First-principles data

[r²SCAN+rVV10] monoclinic C16H16Br2O4S2 in No. 15: ΔE(VB1–VB2) = 0.00 eV
[r²SCAN] orthorhombic F5 Sb1 Sr1 in No. 57: ΔE(VB1–VB2) = 0.00 eV
[r²SCAN] trigonal I1 Mg1 O6 Tl1 in No. 149: ΔE(VB1–VB2) = 0.03 eV
[r²SCAN+rVV10] monoclinic C6H14Bi2I8N2O4S2 in No. 4: ΔE(VB1–VB2) = 0.00 eV
[r²SCAN+rVV10] beta-HgO2: ΔE(VB1–VB2) = 0.00 eV
[r²SCAN] tetragonal Ba1 Ni2 S3 in No. 92: ΔE(VB1–VB2) = 0.00 eV
[r²SCAN+rVV10] monoclinic Cl8 Cs2 Th1 in No. 12: ΔE(VB1–VB2) = 0.12 eV
[r²SCAN+rVV10] Ag2CdSiTe3S in Cm: ΔE(VB1–VB2) = 0.19 eV
[r²SCAN+rVV10] rhombohedral Cl3 In1 Sn1 in No. 161: ΔE(VB1–VB2) = 0.00 eV
[r²SCAN+rVV10] tetragonal Al1 Br1 Ca2 O3 in No. 129: ΔE(VB1–VB2) = 0.00 eV
[r²SCAN+rVV10] triclinic C10H10O4 in No. 2: ΔE(VB1–VB2) = 0.13 eV
[r²SCAN] monoclinic Ga1 Li1 O8 S2 in No. 12: ΔE(VB1–VB2) = 0.31 eV
[r²SCAN+rVV10] monoclinic O2 Rb2 S2 U1 in No. 12: ΔE(VB1–VB2) = 0.06 eV
[r²SCAN] cubic Al6 Cd4 O12 Se1 in No. 217: ΔE(VB1–VB2) = 0.00 eV
[r²SCAN] rhombohedral K2 O12 Te3 Zr1 in No. 166: ΔE(VB1–VB2) = 0.00 eV
[r²SCAN] orthorhombic In1 O4 P1 in No. 20: ΔE(VB1–VB2) = 0.00 eV
[r²SCAN] Fr2Li2GeO4 in P-1: ΔE(VB1–VB2) = 0.01 eV
[r²SCAN+rVV10] C3H9AlO9 in R-3: ΔE(VB1–VB2) = 0.00 eV
[r²SCAN] Cs2Rb3AtO6 in C2/m: ΔE(VB1–VB2) = 0.00 eV
[r²SCAN+rVV10] monoclinic As4 Ba5 Cd2 O2 in No. 12: ΔE(VB1–VB2) = 0.54 eV
[r²SCAN+rVV10] Cs2CdPdCl6 in I4/mmm: ΔE(VB1–VB2) = 0.66 eV
[r²SCAN] Sc2SnS4 in Cmcm: ΔE(VB1–VB2) = 0.21 eV
[r²SCAN] orthorhombic Cl5 La3 O4 Ti1 in No. 62: ΔE(VB1–VB2) = 0.00 eV
[r²SCAN] monoclinic B2 Ba2 Hg1 S6 in No. 12: ΔE(VB1–VB2) = 0.26 eV